Computed values

With r2SCAN+D4, we obtain for ordered Ge₂.₅Si₃.₅As (space group P3m1, no. 156) a computed band gap E_g of an isolated single layer of 0.90 eV.